First-principles data

hexagonal Ti2AgPdGa2 (P-6m2) by PET-OMAD-S (machine-learned potential) → elastic stiffness c44 35.15 GPa, ν_VRH 0.331, longitudinal sound speed in the polycrystalline material 4.916 km/s, transverse wave speed cT in a polycrystalline solid 2.469 km/s, Debye temperature from elastic wave velocities 332.1 K
triclinic BaB2SiTe6 (P1) by optB86b-vdW (remark: doubtful: it includes the strain energy of another functional's geometry) → E_f -0.2 eV per atom